First-principles data

DFT-r2SCAN run on Ti3TaRu4 (I4/mmm) finished: magnitude of C_Q(Ru) = 1.32 MHz, highest Ru NQR frequency = 0.395 MHz
DFT-r2SCAN run on TaVSi (P4/nmm) (remark: elastically unstable) finished: mass density = 9.92 g/cc